We ran GGA-PBEsol on HfZrSe4 [P2/m] (remark: doubtful: it includes the strain energy of another functional's geometry) and found that its energy relative to the composition-weighted average of HfSe<sub>2</sub> and ZrSe<sub>2</sub> in their P-3m1 forms is 0.670 meV per atom.